According to CCSD(T)//ωB97X-D3(BJ), gaseous Ti(OMe)3 (name: trimethoxotitanium) (remark: not checked against measurements; a large triples correction) has a vertical ionization energy of 6.80 eV.
At the r²SCAN-D4//ωB97X-D3(BJ) level, gaseous ZnEtBr (name: bromo(ethyl)zinc) (remark: this method's mean absolute error is over its lab check's limit) shows a vertical ionization energy of 9.66 eV.
According to B2GP-PLYP-D3(BJ)//ωB97X-D3(BJ), gaseous AlF(OH)2 (name: fluorodihydroxoaluminium) (remark: not checked against measurements) has a vertical ionization energy of 12.29 eV, an adiabatic ionization energy of 11.48 eV, an adiabatic electron affinity of 0.24 eV and an anion vertical detachment energy of 1.27 eV.
According to ωB97M-V//ωB97X-D3(BJ), gaseous SeO(OH) (name: hydroxooxoselenium) (remark: not checked against measurements) has a vertical ionization energy of 9.26 eV, an adiabatic ionization energy of 9.04 eV, a vertical electron affinity of 1.09 eV, an adiabatic electron affinity of 1.42 eV and an anion vertical detachment energy of 1.64 eV.
According to CCSD(T)//ωB97X-D3(BJ), gaseous YS (name: yttrium monosulfide) (remark: not checked against measurements) has a vertical ionization energy of 6.34 eV, an adiabatic ionization energy of 6.36 eV, a vertical electron affinity of 1.67 eV, an adiabatic electron affinity of 1.75 eV and an anion vertical detachment energy of 1.76 eV.
At the CCSD(T)//ωB97X-D3(BJ) level, gaseous Si(GeH3)Cl3 (name: trichloro(germyl)silane) shows a vertical ionization energy of 10.61 eV.
According to ωB97M-V//ωB97X-D3(BJ), gaseous GeH3(NiPr2) (name: (diisopropylamino)germane) (remark: not checked against measurements) has a vertical ionization energy of 7.77 eV and an adiabatic ionization energy of 7.34 eV.
According to r²SCAN-D4//ωB97X-D3(BJ), gaseous EtCHO (name: propanal) (remark: this method's mean absolute error is over its lab check's limit) has a vertical ionization energy of 9.74 eV.
At the r²SCAN-D4//ωB97X-D3(BJ) level, gaseous AlBr3(thf) (name: tribromo(tetrahydrofuran)aluminium) (remark: not checked against measurements) shows a vertical ionization energy of 9.17 eV, an adiabatic ionization energy of 8.97 eV, an adiabatic electron affinity (the anion is in loosely held pieces) of 0.38 eV and an anion vertical detachment energy (the anion is in loosely held pieces) of 2.94 eV.
According to ωB97M-V//ωB97X-D3(BJ), gaseous NMe (name: methylnitrogen) (remark: not checked against measurements) has a vertical ionization energy of 10.92 eV and an adiabatic ionization energy (the cation is rearranged) of 7.56 eV.
At the PBE0-D3(BJ)//ωB97X-D3(BJ) level, gaseous AsH2(NEt2) (name: (diethylamino)arsine) (remark: not checked against measurements) shows a vertical ionization energy of 8.07 eV.
According to PBE0-D3(BJ)//ωB97X-D3(BJ), gaseous TaO(OH) (name: hydroxooxotantalum) (remark: not checked against measurements) has a vertical ionization energy of 7.64 eV, an adiabatic ionization energy of 7.51 eV, a vertical electron affinity of 0.97 eV, an adiabatic electron affinity of 1.13 eV and an anion vertical detachment energy of 1.41 eV.
At the B2GP-PLYP-D3(BJ)//ωB97X-D3(BJ) level, gaseous Ta(NEt2) (name: (diethylamido)tantalum) (remark: not checked against measurements; spin-contaminated; not a one-electron transition, so may not be a spectrum's first strong band) shows a vertical ionization energy of 6.44 eV.
At the PBE0-D3(BJ)//ωB97X-D3(BJ) level, gaseous CI2 (name: diiodomethylene) shows a vertical ionization energy of 8.61 eV and an adiabatic ionization energy of 8.01 eV.
According to r²SCAN-D4//ωB97X-D3(BJ), gaseous AlMe2F (name: fluorodimethylaluminium) (remark: this method's mean absolute error is over its lab check's limit) has a vertical ionization energy of 9.88 eV.
According to PBE0-D3(BJ)//ωB97X-D3(BJ), gaseous LaCl2(NMe2) (name: dichloro(dimethylamido)lanthanum) (remark: not checked against measurements) has a vertical ionization energy of 8.27 eV, an adiabatic ionization energy of 7.50 eV, a vertical electron affinity of 0.90 eV, an adiabatic electron affinity of 0.98 eV and an anion vertical detachment energy of 1.11 eV.